Calculated properties

Q: What does r2SCAN+SOC give for the point defect Pd_{Pt} in NiPtTi2Si2 (Pmn2_1, #31) (substituted fraction x = 1/4) (remark: doubtful: it includes the strain energy of another functional's geometry)?
A: The substitutional energy is 0.7 eV.